Simulation summary

crystal & space group & system & method & longest distance from Ba to its first shell of neighbours [Å] & mean transverse strain [%] \\
\hline
barium strontium magnesium arsenide (BaSr$_3$Mg$_2$As$_4$) & Cm & uniaxially strained by +1.5% along [001] & r²SCAN & 3.466 & -0.449 \\